DFT results

Within harmonic transition-state theory on rev-vdW-DF2, CH<sub>3</sub>N(CH<sub>3</sub>)CH<sub>2</sub>CH<sub>2</sub>NCH<sub>3</sub>* dissociation to CH<sub>3</sub>N(CH<sub>3</sub>)CH<sub>2</sub>CH<sub>2</sub>NCH<sub>2</sub>* + H* on the NiSi(111) surface exposing both Ni and Si (remark: this method missed its lab check on barriers) is found to have a log10 k<sub>f</sub>(200 °C) in s⁻¹ of 4.9, a log10 k<sub>f</sub>(300 °C) in s⁻¹ of 6.2, a log10 k<sub>f</sub>(400 °C) in s⁻¹ of 7.1 and a log10 of the reverse rate coefficient in s⁻¹ per surface site at 300 °C, for unit coverages of the reacting species of 3.8.